DFT results

Within r²SCAN molecular dynamics, one impact of a neutral 8 eV He atom on W(100) without adsorbates (incident along the normal, on a line that passes 1.18 Å from W at the top and 1.37 Å from W 1.5 Å below the top, slab at 0 K, depths below the host's highest atom, negative above it) (remark: one trajectory, not a mean) is found to have a kinetic energy carried by the projectile 0.7 fs into the trajectory of 7.97 eV, a kinetic energy carried by the projectile 4 fs into the trajectory of 7.88 eV, a kinetic energy carried by the projectile 7.3 fs into the trajectory of 7.67 eV, a kinetic energy carried by the projectile 10.8 fs into the trajectory of 7.00 eV, a kinetic energy carried by the projectile 14.6 fs into the trajectory of 4.32 eV and a kinetic energy carried by the projectile 19.1 fs into the trajectory of 4.51 eV.
One impact of a neutral 15 eV Ar atom on Si(100)-(2×1), with one Cl on each dimer atom (incident along the normal, aimed at a point 0.1 Å from the highest atom, which is Cl, on a line that passes 0.10 Å from Cl 1.9 Å above the top and 0.67 Å from Si at the top, slab at 0 K, depths below the host's highest atom, negative above it) was studied in r²SCAN molecular dynamics (remark: one trajectory, not a mean), where its kinetic energy carried by the projectile 103.6 fs into the trajectory equals 0.40 eV and its kinetic energy carried by the projectile 145.6 fs into the trajectory equals 0.39 eV.
One impact of a neutral 6.8 eV Xe atom on Pt(111) without adsorbates (incident at 30° from the normal, on a line that passes 1.38 Å from Pt at the top and 1.69 Å from Pt at the top, slab at 0 K, depths below the host's highest atom, negative above it) was studied in r²SCAN molecular dynamics (remark: one trajectory, not a mean), where its kinetic energy carried by the projectile 118.7 fs into the trajectory equals 1.63 eV, its kinetic energy carried by the projectile 154.7 fs into the trajectory equals 2.32 eV, its kinetic energy carried by the projectile 190.7 fs into the trajectory equals 2.64 eV, its kinetic energy carried by the projectile 226.7 fs into the trajectory equals 2.72 eV, its kinetic energy carried by the projectile 298.7 fs into the trajectory equals 2.62 eV and its kinetic energy carried by the projectile 334.7 fs into the trajectory equals 2.58 eV.